monoclinic Y2O3 (space group C2/m) (pressurized to 10 GPa) was studied in DFT-LDA, where its hole mass (harmonic mean over directions) equals 1.405 m_e.

Within hybrid DFT (HSE06), Ba2MgAs2 (space group Ibam) is found to have a lattice constant a of 7.163 Å, a lattice constant b of 13.43 Å, a lattice constant c of 6.640 Å, a density of 4.666 g/cm³ and a mean distance to the nearest neighbour of 2.948 Å.

Ga4Sb3As7 (space group R3) (in the Ga4Al3As7 lattice) was studied in DFT (r2SCAN), where its computed band gap equals 0.00 eV.

TaRu2P2 (space group P-3m1) was studied in hybrid DFT (HSE06) (remark: doubtful: it includes the strain energy of another functional's geometry), where its formation energy equals -0.73 eV per atom.

Mg3HgS2Se2 (space group R3m) was studied in DFT-LDA (remark: doubtful: it includes the strain energy of another functional's geometry), where its formation energy equals -1.09 eV per atom.

Within MACE-MPA-0 (machine-learned potential), ScHf2As (space group Cmcm) is found to have a formation energy of -0.63 eV per atom.

HfTiW2Si4 (space group Pmmm) was studied in hybrid DFT (HSE06), where its formation energy equals -0.16 eV per atom.

LiZn2GaO4 (space group I-42m) was studied in MACE-MPA-0 (machine-learned potential), where its lowest optical phonon at the zone centre (negative if imaginary) equals 147.6 cm⁻¹.

C10H8Br2F2Sb2Pd (space group P-1) was studied in DFT-LDA (remark: doubtful: it includes the strain energy of another functional's geometry), where its formation energy equals -0.01 eV per atom.

Cs2YScTe4 (space group P-3m1) was studied in DFT (PBEsol), where its bulk modulus equals 31 GPa.

TiNi3Si2 (space group P-6m2) (in the VNi3Si2 lattice) was studied in DFT (r2SCAN), where its computed band gap equals 0.00 eV.

Within CHGNet 0.3.0 (machine-learned potential), SrCaFePbO6 (space group F-43m) (remark: without LO-TO splitting) is found to have a highest zone-center phonon frequency of 659 cm⁻¹.